Ca16La7Sb8AsO48 (P1)
functional: r²SCANh
average volume per atom: 14 Å³ per atom

Na2CaO4 (P2_1/c, monoclinic)
functional: HSE06 hybrid DFT
average volume per atom: 13 Å³ per atom